We ran HSE06 on r2SCAN geometries on GaAlAs2 (P-4m2) with Cd on 6.25% of the Al sites (6.8×10²⁰ cm⁻³) (ordered alloy, periodic array of neutral dopants, at the undoped r2SCAN lattice, no spin-orbit coupling) (remark: not checked against measurements) and found that its number of free holes per dopant atom is 1 and its computed band gap E_g of the undoped host is 1.825 eV.

We ran DFT-r2SCAN on Be-doped GaSb (F-43m, 5.5×10²⁰ cm⁻³, 3.12% of Ga sites substituted) (regular array of uncharged dopant atoms, r2SCAN+rVV10-optimized cell of the undoped host, spin-orbit effects omitted) (remark: not checked against measurements) and found that its number of free holes per dopant atom is 1.

We ran DFT-r2SCAN on Ge-doped GaSb (F-43m, 5.5×10²⁰ cm⁻³, 3.12% of Sb sites substituted) (regular array of uncharged dopant atoms, r2SCAN+rVV10-optimized cell of the undoped host, spin-orbit effects omitted) (remark: not checked against measurements) and found that its number of free holes per dopant atom is 1.

When P-4m2 InAlP2 doped with 1.4×10²¹ cm⁻³ Be (12.5% of the Al sites) (non-SOC calculation, ordered alloy host at its undoped r2SCAN lattice constants, periodic neutral impurity array) is calculated with LAK on r2SCAN geometries (remark: not checked against measurements), the number of free holes per dopant atom is 1.